DFT results

Compound  Symmetry  System  Functional  Remark  Result
Ba2HfTiRh2P4  C222  -  r2SCAN-L  -  E_f -1.15 eV per atom
In3GaSb2  P-3m1  -  PBEsol  -  E_f 0.02 eV per atom
CaClI  C2/m  at 1.5 GPa  rVV10  without LO-TO splitting  top zone-centre optical mode 249 1/cm
lithium zinc arsenide  R3̄m, No. 166  -  BEEF-vdW  -  E_f -0.38 eV per atom